Computed values

When SrLaCoCuGe2N2 (Pmm2) is calculated with DFT (PBEsol), the rigidity modulus is 52 GPa and the elastic modulus is 137 GPa.

When O24SiSr23(1 1 0) surface (Amm2) is calculated with r2SCAN meta-GGA, the VBM depth below vacuum is 2.80 eV.

When BaCo8Mn3Sn5 (P4/mmm) is calculated with r2SCAN meta-GGA, the ρ is 8.24 g/cc, the E_hull (compound itself excluded from the hull) is 117 meV atom⁻¹, the cohesive energy is 3.97 eV per atom and the density of states at the Fermi level is 0.52 per eV per atom.

We ran r2SCAN meta-GGA on C6CsNb12O6(0001) surface (P-31m) and found that its surface formation energy is 0.29 J m-2.

We ran r2SCAN meta-GGA on Mg35P (P-6m2) and found that its volume per atom is 22.1 A^3/atom.

We ran r2SCAN meta-GGA on AuClMg2O2(0001) surface (R-3m) (alternative termination) (remark: may be polar) and found that its surface formation energy is 1.76 J m-2.

When OPbZr2 (P-3m1) is calculated with r2SCAN meta-GGA, the magnetization M is 0.00 μ_B/atom.

When Be5F10Se3(01-15) surface (R-3) is calculated with r2SCAN meta-GGA, the surface formation energy is 0.48 J m-2.

When Ge10Rh4Y5(1 1 0) surface (P4/mbm) is calculated with r2SCAN meta-GGA, the work function φ is 3.49 eV.

When LiO6SbSnZn (R3) is calculated with DD-r2SCANH with spin-orbit coupling, the computed bandgap energy is 5.16 eV.

We ran r2SCAN meta-GGA on AuBa3F48P8(0 1 0) surface (Fmm2) and found that its surface formation energy is 0.30 J m-2.

We ran r2SCAN meta-GGA on Hf18O48OsSn5 (C2) and found that its ρ is 9.06 g/cc and its cohesive energy is 7.06 eV per atom.

We ran r2SCAN meta-GGA on B4HfMn(1 3 1) surface (Cmmm) and found that its r²SCAN ΔE_ads(H) is -1.06 eV, its r²SCAN ΔE_ads(N) is -1.51 eV and its E_ads(H) − E_ads(N) (r2SCAN) is 0.45 eV.

When N3Sc4Si(10-12) surface (P63/mmc) is calculated with r2SCAN+rVV10, the surface formation energy is 2.09 J m-2.

We ran r2SCAN+rVV10 on rock salt cadmium sulfide and found that its Wulff-averaged surface energy is 0.58 J m-2, its percentage area of the main crystallographic form in the equilibrium habit is 78 %, its Wulff shape flatness is 1, its Wulff shape elongation is 1 and its 5 nm particle formation energy is -0.647 eV per atom.

We ran r2SCAN+rVV10 on Ag11As3GaGdSe16(0 0 1) surface (Cm) and found that its surface formation energy is 0.39 J m-2.

When FeI12Tb7 (R-3) is calculated with r2SCAN+rVV10, the ρ is 6.14 g/cc and the E_hull (compound itself excluded from the hull) is -5 meV atom⁻¹.

When BaGe2LaPd4Si2(1 0 2) surface (P4/mmm) is calculated with r2SCAN meta-GGA (remark: perhaps lowered by a distortion), the surface formation energy is 0.92 J m-2.

We ran r2SCAN+U on Sr8Cu4(NO4)(AsO4)7 (Pm) and found that its bulk modulus B0 is 66 GPa.

When BrClCs2F4Te (P21/c) is calculated with derived from HSE06, and from the study of self-trapping (r2SCAN, with the carrier's self-interaction removed), the computed band gap minus the self-trapped hole level depth is 2.33 eV.

When B2F2H8Zr (Fmm2) is calculated with r2SCAN+rVV10, the volume per atom is 9.4 A^3/atom.

We ran r2SCAN meta-GGA on Mn2N3Ti (P-3m1) and found that its volume per atom is 9.6 A^3/atom.

When CrTe2 (P3m1) is calculated with r2SCAN+rVV10, the E_exf is 30.0 meV/Å^2 and the exfoliation energy per unit area without the van der Waals term is 11.9 meV/Å^2.

We ran HSE06 hybrid DFT on barium hexagallate (BaGa12O19) (P63mc) and found that its volume per atom is 10.5 A^3/atom.